Simulation summary

OH-terminated amorphous HfO2 (6.7 OH nm⁻²), reaction O-H* + Si3H8 → O-SiH2(SiH3)* + SiH4, supercell area of 1.19 nm²
functional: HSE06-D3(BJ)//r2SCAN+rVV10
remark: r2SCAN+rVV10 missed its lab check on barriers; one patch of a glass that a learned potential made
surface reaction barrier starting from the adsorbed state: 1.07 eV
transition-state level, with the zero of energy at the separated reactants: 0.04 eV

pristine TiN(100), tris(methylcyclopentadienyl)yttrium adsorbed on a full inhibitor layer of aniline (bound by aniline → C6H6N* + ½ H2; 4.5 per nm²), less one molecule per cell,, supercell area of 1.78 nm²
functional: r2SCAN+rVV10
remark: not checked against measurements
molecular adsorption energy (negative if bound): -0.81 eV

OH-terminated amorphous SiO2 (4.1 OH nm⁻²), reaction O-H* + Ru(EtCp)2 → O-Ru(EtCp)* + EtCpH (Ru(EtCp)2 = bis(ethylcyclopentadienyl)ruthenium) at a full inhibitor layer of trimethoxy(propyl)silane (bound by Si(nPr)(OMe)3 + H* → SiC5H13O2* + CH4O; 2.8 per nm²), less one molecule per cell,, 1.45 nm² supercell, gas pressure 10 Pa
functional: transition-state theory on ωB97M-V//r2SCAN+rVV10
remark: not checked against measurements; one patch of a glass that a learned potential made; the slab has a lower form; with estimated vibrations
log10(k_des/s⁻¹) of the gaseous product at 250 °C: 9.7